Computed values

At the HSE06 level, PtNa$_2$F$_4$ (P4/mmm, tetragonal) shows a calculated minimum direct energy gap of 3.09 eV, a calculated density of 5.11 g/cm^3 and an energy above the convex hull of competing phases of 119 meV atom⁻¹.
According to HSE06, YbCsBr$_3$ (Pm$\bar{3}$m, cubic) has a calculated minimum direct energy gap of 2.99 eV.
According to r2SCAN+U, V$_4$Si$_2$O$_{11}$ (P1, triclinic) has a calculated minimum direct energy gap of 0.93 eV.
According to HSEsol, La$_2$NH$_3$ (P$\bar{3}$m1, trigonal) has a calculated minimum direct energy gap of 1.78 eV, a calculated density of 6.37 g/cm^3 and an energy above the convex hull of competing phases of -40 meV atom⁻¹.
At the r2SCAN+rVV10 level, RbOsOF4 (C2/m) shows a calculated minimum direct energy gap of 1.20 eV.
According to HSE06, CuBiSBr$_2$ (Cmcm, orthorhombic) has a calculated minimum direct energy gap of 1.16 eV.
According to HSEsol, HgKRbTe$_2$ (I$\bar{4}$m2, tetragonal) has a calculated minimum direct energy gap of 0.38 eV, a calculated density of 5.20 g/cm^3 and an energy above the convex hull of competing phases of 194 meV atom⁻¹.
According to HSE06, vanadium dioxide fluoride (VO$_2$F) (C2, monoclinic) has a calculated minimum direct energy gap of 3.28 eV.
At the HSE06+D3 level, ordered BiOI$_{0.5}$Br$_{0.5}$ (P4/nmm, tetragonal) shows a calculated minimum direct energy gap of 2.79 eV and a calculated density of 8.43 g/cm^3.
According to r2SCAN+U, Mn$_2$LiF$_7$ (C2/c, monoclinic) has a calculated minimum direct energy gap of 1.65 eV.
According to HSE06, KLuHgF6 (P-6) has a calculated minimum direct energy gap of 5.48 eV.
According to r2SCAN+U, FeLiNaO$_3$ (Fdd2, orthorhombic) has a calculated minimum direct energy gap of 1.48 eV.
According to r2SCANh, Sn$_2$HfO$_6$ (P$\bar{3}$1m, trigonal) has a calculated minimum direct energy gap of 4.71 eV, a calculated density of 7.88 g/cm^3 and an energy above the convex hull of competing phases of 98 meV atom⁻¹.
According to HSE06, NbKSe$_2$ (P6$_3$/mmc, hexagonal) has a calculated minimum direct energy gap of 1.32 eV.
At the HSE06 level, CuCaCsC$_4$ (I$\bar{4}$m2, tetragonal) shows a calculated minimum direct energy gap of 3.78 eV.
According to PBE, SnS$_2$O$_7$ (C2, monoclinic) has a calculated minimum direct energy gap of 4.48 eV.